Calculations on AlTa2W5 in Pm with r2SCAN meta-GGA yield an incompressibility of 259 GPa.
In experiments on ZrMo2O8 (α, P-31c), the bulk modulus is 17 GPa. With HSE06+D3, we obtain for zirconium molybdate (ZrMo2O8) in P-3m1 an incompressibility of 34 GPa.
Calculations on Na2CdSiSe4 in I-42m with GGA-PBEsol yield an incompressibility of 30 GPa.
Calculations on Sc4SbTeS2 in P2/m with HSE06 hybrid DFT yield an incompressibility of 86 GPa.
Calculations on Y4SnSiS2 in I-4m2 with HSE06 hybrid DFT yield an incompressibility of 73 GPa.
With PET-OMAD-S (machine-learned potential), we obtain for YZr4N4 in I4/m an incompressibility of 190 GPa.
Calculations on Tl2WBr6 in I4/m with GGA-PBEsol yield an incompressibility of 19 GPa.
Calculations on Sc3Ga in Pm-3m with HSE06 hybrid DFT yield an incompressibility of 67 GPa.
With MACE-MPA-0 (machine-learned potential), we obtain for Sn4Si3Ge5 in Cm an incompressibility of 59 GPa.
With PET-OMat-S (machine-learned potential), we obtain for Ti2Mo5CrN8 in P3m1 an incompressibility of 310 GPa.
With PET-OMat-S+D3(BJ) (machine-learned potential), we obtain for CdPSe2S in C2/m an incompressibility of 26 GPa.
With GGA-PBEsol, we obtain for MgRuIrGe in F-43m an incompressibility of 210 GPa.
With GGA-PBEsol, we obtain for CaYAsS in R3m an incompressibility of 67 GPa.
With PET-OMAD-S (machine-learned potential), we obtain for Ba2Au3Zn4Ge in P-4m2 an incompressibility of 63 GPa.
With MACE-MPA-0 (machine-learned potential), we obtain for La3Pt3InGaSn in Pm an incompressibility of 88 GPa.
With GGA-PBEsol, we obtain for Ru7Co3 in P-6m2 an incompressibility of 304 GPa.
Calculations on RbTlI2 in R-3m with GGA-PBEsol (remark: doubtful: it relaxed to a cell whose proportions differ from the given one's by over 8%) yield an incompressibility of 14 GPa.
Calculations on Ra2Sn in Fm-3m with GGA-PBEsol yield an incompressibility of 18 GPa.
With r2SCAN meta-GGA, we obtain for Nb4NiPt in P4mm an incompressibility of 198 GPa.
Calculations on SrCa3Zn in Cm with MACE-MPA-0 (machine-learned potential) yield an incompressibility of 19 GPa.
With GGA-PBEsol, we obtain for ScAg8 in I4/mmm an incompressibility of 113 GPa.
With r2SCAN meta-GGA, we obtain for TiNi4 in I4/m an incompressibility of 211 GPa.
Calculations on ordered Al0.5In0.5N in P4/mmm with HSE06 hybrid DFT yield an incompressibility of 227 GPa.
Calculations on La6ZnBi2 in P-62m with PET-OMat-S (machine-learned potential) yield an incompressibility of 38 GPa.
Calculations on Mg2Zr2PdPt3 in Imm2 with SevenNet-l3i5 (machine-learned potential) yield an incompressibility of 131 GPa.
Calculations on ordered Zr0.4Ti0.6N in Immm with PET-OMat-S (machine-learned potential) yield an incompressibility of 251 GPa.
With PET-OMat-S (machine-learned potential), we obtain for CsFe2SbP in Cmcm an incompressibility of 34 GPa.
Calculations on ordered Sr0.25Ca0.75PdP in Pmm2 with r2SCAN meta-GGA yield an incompressibility of 85 GPa.
With GGA-PBEsol, we obtain for HfZrBi in I4mm an incompressibility of 109 GPa.
With PET-OMat-S (machine-learned potential), we obtain for Nb5B2P in I4/mcm an incompressibility of 221 GPa.
Calculations on Y3IrO7 in Cmcm with SevenNet-0 (machine-learned potential) yield an incompressibility of 141 GPa.
Calculations on Pd2Au3CuSn6 in P-3m1 with GGA-PBEsol yield an incompressibility of 101 GPa.